Compound  System  Theory  Remark  Shear domain wall width (Frenkel-Kontorova model) [nm]
a bilayer of BiTeCl (Cl-Bi-Te from the bottom) on BiTeCl (Te-Bi-Cl from the bottom) sliding from AbC AcB to AbC BaC stacking  sites lettered from the bottom, anions in capitals  optB86b-vdW  the same calculation in r2SCAN+rVV10 missed its lab check; sensitive to the choice of valence shells  2.57
bilayer of GaSe-type GaInS2 (S-Ga-In-S from the bottom) on GaSe-type GaInS2 (S-In-Ga-S from the bottom) sliding from AbbA BccB to AbbA CaaC stacking  stacking sequence read from the bottom up, capital letters denote anions  r2SCAN+rVV10  this method missed its lab check  3.73
antiparallel bilayer MgCl₂ sliding from AbC AcB to AbC BaC stacking  stacking sequence read from the bottom up, capital letters denote anions  optB86b-vdW  the same calculation in r2SCAN+rVV10 missed its lab check  3.56
bilayer of SnSSe (S-Sn-Se from the bottom) on SnSSe (Se-Sn-S from the bottom) sliding from AcB CaB to AcB AbC stacking  stacking sequence read from the bottom up, capital letters denote anions  r2SCAN+rVV10  this method missed its lab check  3.62
parallel bilayer of MoSi₂N₄ sliding from AbBcBbA BcCaCcB to AbBcBbA CaAbAaC stacking  biaxial strain of -4%, stacking sequence read from the bottom up, capital letters denote anions  optB86b-vdW  the same calculation in r2SCAN+rVV10 missed its lab check  8.50
sliding vdW homobilayer of GaS (0° twist, initial stacking AbbA BccB, final stacking AbbA CaaC)  biaxial strain of +2%, stacking sequence read from the bottom up, capital letters denote anions  r2SCAN+rVV10  this method missed its lab check  4.21
GaSe-type InTe in a parallel bilayer, interlayer slip from the AbbA BccB to the AbbA CaaC stacking  stacking sequence read from the bottom up, capital letters denote anions  r2SCAN+rVV10  this method missed its lab check  3.59
CdI₂-type CaCl₂ antiparallel bilayer on the sliding pathway from AbC AcB to AbC BaC  stacking sequence read from the bottom up, capital letters denote anions  r2SCAN+rVV10  this method missed its lab check  2.87